Calculated properties

We ran r2SCAN+rVV10 on a surface N atom (bonded to 3 Ga, and to Si of the adsorbate; 0.2 Å above the adsorbate-free surface's top heavy atom) beside intact adsorbed Si2Cl6 on clean (10-10) surface of GaN (θ = 1.01 nm⁻²) (remark: partly dissociated, with a bond stretched by over 18%; at best metastable, as a reacted form is lower) and found that its N-Ga bond length (min) is 1.97 Å, its max. N-Ga bond distance is 2.07 Å and its length of the N-Si bond to the adsorbed species is 1.76 Å.